Simulation summary

- bcc Ta, Si_Ta–V_Ta complex, at the energy minimum of the migration path: DFT-r2SCAN (remark: a rival form or path lies close; the same calculation in PBEsol missed its lab check) P_min, lowest principal value of the elastic dipole tensor Pij (P > 0 for expansion) -17.7 eV, intermediate principal elastic dipole component (sign convention: positive = expansive) -17.7 eV, largest eigenvalue of the defect force-dipole tensor (positive when the defect expands the lattice) -16.8 eV
- corundum (Al2O3), Pt_i, ground-state configuration in each charge state: DFT-HSE06 (remark: not checked against measurements) lowest eigenvalue of the elastic dipole tensor in charge state +2, with the Fermi level at the VBM (positive for lattice expansion) 17.9 eV, median eigenvalue of Pij for q = +2 and EF = Ev (positive = lattice expansion) 22.8 eV, largest principal value of the elastic dipole tensor in charge state +2 with the Fermi level at the VBM (positive for lattice expansion) 57.8 eV
- HfZrO4 [Pc], interstitial Co, an ordered alloy, in the lowest form on its migration path: DFT-r2SCAN (remark: a rival form or path lies close; the supercell may bias an open shell's anisotropy; not checked against measurements) algebraically smallest eigenvalue of Pij, the elastic dipole tensor, in the 0 charge state (positive if the crystal expands) 9.7 eV, intermediate eigenvalue of the elastic dipole tensor in charge state 0 (positive for lattice expansion) 11.4 eV, highest principal component of the elastic dipole tensor, P_max (charge state 0, positive for expansion of the host) 14.1 eV
- diamond cubic Si, V_Si–O_i complex, ground-state configuration in each charge state: DFT-r2SCAN algebraically smallest eigenvalue of Pij, the elastic dipole tensor, in the 0 charge state (positive if the crystal expands) -14.2 eV, intermediate eigenvalue of the elastic dipole tensor in charge state 0 (positive for lattice expansion) -13.4 eV, highest principal component of the elastic dipole tensor, P_max (charge state 0, positive for expansion of the host) 3.6 eV
- 4H-SiC [P6_3mc], Co_i, ground-state configuration in each charge state: DD-r²SCAN (remark: not checked against measurements) lowest eigenvalue of the elastic dipole tensor in charge state -1, with the Fermi level at the VBM (positive for lattice expansion) 9.8 eV, median eigenvalue of Pij for q = -1 and EF = Ev (positive = lattice expansion) 9.8 eV, largest principal value of the elastic dipole tensor in charge state -1 with the Fermi level at the VBM (positive for lattice expansion) 14.5 eV
- ZnGaInO4 [P2/m], Si_Ga–V_Ga complex, ordered cation sublattice, most stable configuration taken separately for each charge state: DFT-HSE06 (remark: not checked against measurements) lowest eigenvalue of the elastic dipole tensor in charge state -2, with the Fermi level at the VBM (positive for lattice expansion) -2.6 eV, median eigenvalue of Pij for q = -2 and EF = Ev (positive = lattice expansion) 3.5 eV, largest principal value of the elastic dipole tensor in charge state -2 with the Fermi level at the VBM (positive for lattice expansion) 9.0 eV
- MgO [Fm-3m], Ni_i, at the energy minimum of the migration path: DFT-PBEsol (remark: not checked against measurements) algebraically smallest eigenvalue of Pij, the elastic dipole tensor, in the 0 charge state (positive if the crystal expands) 13.3 eV, intermediate eigenvalue of the elastic dipole tensor in charge state 0 (positive for lattice expansion) 21.0 eV, highest principal component of the elastic dipole tensor, P_max (charge state 0, positive for expansion of the host) 35.0 eV
- ZrSiO4 [I41/amd], vacancy of O next to a vacancy of Si, in its lowest form at each charge: DD-r²SCAN (remark: not checked against measurements) lowest eigenvalue of the elastic dipole tensor in charge state -2, with the Fermi level at the VBM (positive for lattice expansion) 4.3 eV, median eigenvalue of Pij for q = -2 and EF = Ev (positive = lattice expansion) 7.2 eV, largest principal value of the elastic dipole tensor in charge state -2 with the Fermi level at the VBM (positive for lattice expansion) 16.6 eV
- m-ZrO2, Sn_Zr, ground-state configuration in each charge state: DD-r²SCAN (remark: the supercell may bias an open shell's anisotropy; not checked against measurements) lowest eigenvalue of the elastic dipole tensor in charge state +1, with the Fermi level at the VBM (positive for lattice expansion) -2.7 eV, median eigenvalue of Pij for q = +1 and EF = Ev (positive = lattice expansion) 0.7 eV, largest principal value of the elastic dipole tensor in charge state +1 with the Fermi level at the VBM (positive for lattice expansion) 2.9 eV
- α-quartz SiO2 [P3_221], S_i, at the energy minimum of the migration path: DFT-HSE06 (remark: a rival form or path lies close; not checked against measurements) algebraically smallest eigenvalue of Pij, the elastic dipole tensor, in the 0 charge state (positive if the crystal expands) 1.7 eV, intermediate eigenvalue of the elastic dipole tensor in charge state 0 (positive for lattice expansion) 4.1 eV, highest principal component of the elastic dipole tensor, P_max (charge state 0, positive for expansion of the host) 19.2 eV
- beta-Ga2O3 [C2/m], Os on Ga's site, in its lowest form at each charge: DD-r²SCAN (remark: the supercell may bias an open shell's anisotropy; not checked against measurements) lowest eigenvalue of the elastic dipole tensor in charge state +1, with the Fermi level at the VBM (positive for lattice expansion) 2.7 eV, median eigenvalue of Pij for q = +1 and EF = Ev (positive = lattice expansion) 4.7 eV, largest principal value of the elastic dipole tensor in charge state +1 with the Fermi level at the VBM (positive for lattice expansion) 6.7 eV
- α-GaN, F_i–F_i complex, ground-state configuration in each charge state: DFT-r2SCAN (remark: not checked against measurements) lowest eigenvalue of the elastic dipole tensor in charge state -1, with the Fermi level at the VBM (positive for lattice expansion) 12.9 eV, median eigenvalue of Pij for q = -1 and EF = Ev (positive = lattice expansion) 14.3 eV, largest principal value of the elastic dipole tensor in charge state -1 with the Fermi level at the VBM (positive for lattice expansion) 31.7 eV
- diamond-cubic Ge, Pd_i, at the energy minimum of the migration path: DFT-r2SCAN (remark: this method missed its lab check) algebraically smallest eigenvalue of Pij, the elastic dipole tensor, in the 0 charge state (positive if the crystal expands) 5.6 eV, intermediate eigenvalue of the elastic dipole tensor in charge state 0 (positive for lattice expansion) 7.4 eV, highest principal component of the elastic dipole tensor, P_max (charge state 0, positive for expansion of the host) 7.4 eV
- cubic BAs [F-43m], H_i, ground-state configuration in each charge state: DFT-HSE06 (remark: not checked against measurements) lowest eigenvalue of the elastic dipole tensor in charge state +1, with the Fermi level at the VBM (positive for lattice expansion) 4.3 eV, median eigenvalue of Pij for q = +1 and EF = Ev (positive = lattice expansion) 4.3 eV, largest principal value of the elastic dipole tensor in charge state +1 with the Fermi level at the VBM (positive for lattice expansion) 12.2 eV
- rutile GeO2 [P4_2/mnm], V_O–V_O complex, ground-state configuration in each charge state: DFT-HSE06 (remark: not checked against measurements) lowest eigenvalue of the elastic dipole tensor in charge state +2, with the Fermi level at the VBM (positive for lattice expansion) -8.7 eV, median eigenvalue of Pij for q = +2 and EF = Ev (positive = lattice expansion) 1.9 eV, largest principal value of the elastic dipole tensor in charge state +2 with the Fermi level at the VBM (positive for lattice expansion) 14.9 eV
- w-AlN, Si_Al–Si_Al complex, ground-state configuration in each charge state: DFT-HSE06 (remark: the pair may not be bound; not checked against measurements) lowest eigenvalue of the elastic dipole tensor in charge state +2, with the Fermi level at the VBM (positive for lattice expansion) -15.5 eV, median eigenvalue of Pij for q = +2 and EF = Ev (positive = lattice expansion) -15.3 eV, largest principal value of the elastic dipole tensor in charge state +2 with the Fermi level at the VBM (positive for lattice expansion) 3.8 eV
- beta-Si3N4, Sn_i, at the energy minimum of the migration path: DFT-r2SCAN (remark: not checked against measurements) algebraically smallest eigenvalue of Pij, the elastic dipole tensor, in the 0 charge state (positive if the crystal expands) 4.5 eV, intermediate eigenvalue of the elastic dipole tensor in charge state 0 (positive for lattice expansion) 16.2 eV, highest principal component of the elastic dipole tensor, P_max (charge state 0, positive for expansion of the host) 16.2 eV
- cubic In2O3, Ag_i, at the energy minimum of the migration path: DFT-PBEsol (remark: not checked against measurements) lowest eigenvalue of the elastic dipole tensor in charge state +1, with the Fermi level at the VBM (positive for lattice expansion) 13.3 eV, median eigenvalue of Pij for q = +1 and EF = Ev (positive = lattice expansion) 15.7 eV, largest principal value of the elastic dipole tensor in charge state +1 with the Fermi level at the VBM (positive for lattice expansion) 15.7 eV
- monoclinic HfO2 [P2_1/c], S_O–V_O complex, at the energy minimum of the migration path: DFT-r2SCAN (remark: a rival form or path lies close; not checked against measurements) algebraically smallest eigenvalue of Pij, the elastic dipole tensor, in the 0 charge state (positive if the crystal expands) -4.4 eV, intermediate eigenvalue of the elastic dipole tensor in charge state 0 (positive for lattice expansion) 4.2 eV, highest principal component of the elastic dipole tensor, P_max (charge state 0, positive for expansion of the host) 20.5 eV
- hcp Ti, Ru_Ti–V_Ti complex, at the energy minimum of the migration path: DFT-r2SCAN (remark: a rival form or path lies close; the same calculation in PBEsol missed its lab check) P_min, lowest principal value of the elastic dipole tensor Pij (P > 0 for expansion) -17.3 eV, intermediate principal elastic dipole component (sign convention: positive = expansive) -12.9 eV, largest eigenvalue of the defect force-dipole tensor (positive when the defect expands the lattice) 1.5 eV
- C54 TiSi2 [Fddd], C_i, at the energy minimum of the migration path: DFT-r2SCAN (remark: a rival form or path lies close; not checked against measurements) P_min, lowest principal value of the elastic dipole tensor Pij (P > 0 for expansion) -3.4 eV, intermediate principal elastic dipole component (sign convention: positive = expansive) -1.4 eV, largest eigenvalue of the defect force-dipole tensor (positive when the defect expands the lattice) 15.0 eV
- sinoite (Si2N2O), V_N, ground-state configuration in each charge state: DFT-HSE06 (remark: not checked against measurements) lowest eigenvalue of the elastic dipole tensor in charge state +1, with the Fermi level at the VBM (positive for lattice expansion) -11.4 eV, median eigenvalue of Pij for q = +1 and EF = Ev (positive = lattice expansion) -7.2 eV, largest principal value of the elastic dipole tensor in charge state +1 with the Fermi level at the VBM (positive for lattice expansion) -2.8 eV
- zinc-blende GaAs [F-43m], Si on Ga's site next to a vacancy of Ga, in the lowest form on its migration path: DFT-PBEsol (remark: the same calculation in r2SCAN missed its lab check) lowest eigenvalue of the elastic dipole tensor in charge state -2, with the Fermi level at the VBM (positive for lattice expansion) -10.6 eV, median eigenvalue of Pij for q = -2 and EF = Ev (positive = lattice expansion) -10.2 eV, largest principal value of the elastic dipole tensor in charge state -2 with the Fermi level at the VBM (positive for lattice expansion) -9.2 eV
- B20 CoSi, Mg_Co: DFT-PBEsol (remark: not checked against measurements) P_min, lowest principal value of the elastic dipole tensor Pij (P > 0 for expansion) 11.1 eV, intermediate principal elastic dipole component (sign convention: positive = expansive) 11.1 eV, largest eigenvalue of the defect force-dipole tensor (positive when the defect expands the lattice) 15.6 eV
- alpha-Al, Ta_Al–V_Al complex, at the energy minimum of the migration path: DFT-r2SCAN (remark: the same calculation in PBEsol missed its lab check) P_min, lowest principal value of the elastic dipole tensor Pij (P > 0 for expansion) -3.2 eV, intermediate principal elastic dipole component (sign convention: positive = expansive) -0.8 eV, largest eigenvalue of the defect force-dipole tensor (positive when the defect expands the lattice) -0.8 eV
- body-centered cubic Mo, Ag_Mo–V_Mo complex, at the energy minimum of the migration path: DFT-r2SCAN (remark: the same calculation in PBEsol missed its lab check) P_min, lowest principal value of the elastic dipole tensor Pij (P > 0 for expansion) -10.7 eV, intermediate principal elastic dipole component (sign convention: positive = expansive) -6.8 eV, largest eigenvalue of the defect force-dipole tensor (positive when the defect expands the lattice) -6.8 eV
- C16 Al2Cu, Mn_Al: DFT-r2SCAN (remark: not checked against measurements) P_min, lowest principal value of the elastic dipole tensor Pij (P > 0 for expansion) -2.0 eV, intermediate principal elastic dipole component (sign convention: positive = expansive) -1.3 eV, largest eigenvalue of the defect force-dipole tensor (positive when the defect expands the lattice) 0.9 eV